Simulation summary

Formula & Case & Method & Remark & Result \\
\hline
gas-phase dissociation AlMe2(OCH2CF3)⁻ → AlMe(OCH2CF3) + CH3⁻ & - & ωB97M-V//ωB97X-D3(BJ) & not checked against measurements & ΔE$_{diss}$(0 K) 3.71 eV \\
a C dangling bond (backed by three Si) with added F near the interface of Al2O3 on 4H-SiC(0001) & 1.0 Å into the 4H-SiC from interface 2, the C face, (000-1), of 4H-SiC against Al2O3 & DFT-HSE06 & one site in one model; the site was built around H, so may be tight; a lower structure may be missing; includes a wider rearrangement of the stack; not checked against measurements & binding energy (positive if bound) relative to interstitial F 4.8 Å into the 4H-SiC (Fermi level at mid-gap of 4H-SiC) 5.14 eV; binding energy (positive if bound) relative to interstitial F 4.8 Å into the 4H-SiC (Fermi level at the CBM of 4H-SiC) 5.14 eV \\
gaseous GeHF3 & name: trifluorogermane & r2SCAN-D4//ωB97X-D3(BJ) & not checked against measurements & adiabatic IE 12.94 eV; adiabatic electron affinity (EA_a) 0.74 eV; anion VDE 2.92 eV \\
low-density amorphous InGaZnO$_{4}$ (5.24 g/cm³) & In atom (bonded to 5 O; 2.12 Å from the defect) at an O vacancy (charge +2; the missing O was bonded to 2 In and 1 Zn; nearest metals In at 2.0 Å, In at 2.1 Å, Zn at 2.3 Å, Ga at 3.1 Å and Zn at 3.2 Å) & LAK on r2SCAN geometries & such values missed their lab check, which had only other elements; a learned potential made the glass; includes a lasting rearrangement of the glass & ¹¹⁵In quadrupolar coupling constant C_Q 240 MHz \\
TiN (100), bare & reaction MoOF4 → MoF4* + O*, 1.16 nm² cell, gas at 10 Pa & transition-state theory on r2SCAN+rVV10 & this method missed its lab check on sticking probabilities; with estimated vibrations & log10 of the prefactor of the reaction from the adsorbed state in s⁻¹ at 250 °C 12.5; common logarithm of the forward reaction rate coefficient (per second, from the adsorbed state) at 250 °C -8.0 \\
adsorbate-free Mo(110) & N atom (in C2H5N; bonded to 2 C, and to 2 Mo of the surface) of the adsorbed product of the step NMe2* → MeN=CH2* + H* (earlier: NMe2 is adsorbed alone), coverage 0.89 per nm² & PBEsol ΔSCF on r2SCAN+rVV10 geometries & not checked against measurements; the product may have lower forms & core-level N 1s binding-energy shift (relative to N bonded to H and 2 C in gaseous HNMe2, after adding the adsorbate-free surface's work function) -1.61 eV \\
a-InGaZnO (In:Ga:Zn = 1:2:1) & Zn atom (neighbours O at 1.94, 2.01 and 2.04 Å; H at 1.67 Å; nearest metal Ga at 2.85 Å; 1.67 Å from the defect) at interstitial H (charge -1; as H on metal; nearest metals Zn at 1.7 Å, Ga at 1.9 Å, Ga at 2.5 Å, Ga at 2.8 Å and Zn at 3.1 Å) & HSE06 ΔSCF on r2SCAN geometries & not checked against measurements; a learned potential made the glass; usually not the lowest form at this charge; includes a lasting rearrangement of the glass; without the cell's charged background, about 0.2 eV higher per unit of positive charge & Zn 2p XPS binding energy shift vs. the mean over Zn atoms in the defect-free film 0.28 eV \\
Si0.5Ge0.5(100)-(2×1), with one H on each dimer atom & etch step (*Ge)GeF3 + HF(g) → *GeH + GeF4(g) (HF breaking the last Ge-Ge back bond; once the site has reacted with 2 HF), 1.22 nm² cell & transition-state theory on rev-vdW-DF2//r2SCAN+rVV10 & r2SCAN+rVV10 missed its lab check on barriers; a lower path may exist; one random arrangement of the alloy & log10 of the reaction rate per free site (s⁻¹) from the gas at 1 Torr and 25 °C -24.4; log10 of the reaction rate per free site (s⁻¹) from the gas at 1 Torr and 250 °C -12.8; log10 of the reaction rate per free site (s⁻¹) from the gas at 1 Torr and 600 °C -6.6; log10 of the unimolecular rate constant in s⁻¹ at 25 °C, adsorbed state to transition state -20.7; log10 of the unimolecular rate constant in s⁻¹ at 250 °C, adsorbed state to transition state -6.7; log10 of the unimolecular rate constant in s⁻¹ at 600 °C, adsorbed state to transition state 0.8 \\
the gas-phase ion-pair formation e⁻ + SiCl3Br → SiCl2Br⁺ + Cl⁻ + e⁻ & - & B2GP-PLYP-D3(BJ)//ωB97X-D3(BJ) & not checked against measurements & thermochemical threshold at 0 K 8.76 eV \\
neutral B atom interacting with a neutral Ga atom in vacuum & lowest electronic state found, classical scattering by the repulsive part of the potential, by centre-of-mass energy & scalar-relativistic PBE0 & not checked against measurements & transport cross-section σ$_{tr}$ at E = 100 eV 2.02 Å²; transport cross-section σ$_{tr}$ at E = 300 eV 1.08 Å²; transport cross-section σ$_{tr}$ at E = 1000 eV 0.486 Å²; transport cross-section σ$_{tr}$ at E = 3000 eV 0.193 Å² \\
zinc-blende SiC (3C, F-43m) with 6.25% B substitution on the C sublattice (3.0×10²¹ dopants/cm³) & periodic array of neutral dopants, at the undoped r2SCAN lattice, no spin-orbit coupling & DFT-r2SCAN & not checked against measurements & change in energy with doping of the lowest level arising from valence band edge splitting -0.629 eV; spectral weight (SW) of the lowest of the levels split from the top of the valence band 24 %; ΔE on doping of the 2nd-lowest split VBM level 0.455 eV; spectral weight of the second-lowest VBM-derived level 75 % \\
adsorbate-free W(110) & C atom (bonded to O and 2 C, and to W of the surface; one of 2 alike) of intact adsorbed hexafluoroacetylacetone (enol), coverage 0.88 per nm² & r2SCAN ΔSCF on r2SCAN+rVV10 geometries & its lab check passed, but had no case like this & C 1s XPS peak position on a Fermi-referenced binding-energy scale calibrated with one measured line 285.59 eV \\
free-standing rock-salt (Fm-3m) MgO(210) slab with 16 cation layers & 2×1 cell, with 2 H2O taken up on each face per 39 Å² cell & r2SCAN+rVV10 & not checked against measurements; sensitive to the arrangement of H & unsigned vacuum potential jump ΔV$_{vac}$ between opposite faces 0.01 eV; Δ(E$_{vac}$ − E$_{VBM}$) relative to the bare film (bulk VBM, mean of the two faces) -0.52 eV \\
surface reaction SiHN(C(CH$_{3}$)(NCH(CH$_{3}$)$_{2}$))(CH(CH$_{3}$)$_{2}$)(ads) → iPr-amd(ads) + SiH(ads) on the Ni/Si termination of NiSi(111) & iPr-amd: N,N'-diisopropylacetamidinate & harmonic transition-state theory on optB88-vdW//rev-vdW-DF2 & the same calculation in rev-vdW-DF2 missed its lab check on barriers; the surface itself rearranges; the saddle has no imaginary mode on a rigid slab & 200 °C forward rate constant, log10(k/s⁻¹) 7.4; 300 °C forward rate constant, log10(k/s⁻¹) 8.2; 400 °C forward rate constant, log10(k/s⁻¹) 8.8 \\
gaseous Y(SH) & name: (sulfanyl)yttrium & CCSD(T)//ωB97X-D3(BJ) & not checked against measurements & IE_v 6.50 eV; adiabatic IE 6.49 eV; vertical electron affinity EA_v 0.47 eV; adiabatic electron affinity (EA_a) 0.55 eV; anion VDE 0.57 eV \\
the antiphase boundary on (0 1 1) with displacement vector 1/2[1 0 0] in fluorite NiSi2 & - & RPBE & not checked against measurements & antiphase domain boundary energy 0.867 J m-2 \\